DFT results

P₂Ru₂Th [P3₂21] was studied in r2SCAN meta-GGA, where its bulk modulus equals 183 GPa.

Within r2SCAN meta-GGA, K₂O₉Si₄ [C2/m] is found to have a bulk modulus of 31 GPa.

Within r²SCAN+rVV10, As₅S₃Th₄ [P4mm] is found to have a bulk modulus of 106 GPa.

K₂Mg₃Te₄ [P1] was studied in r²SCAN+rVV10, where its bulk modulus equals 19 GPa.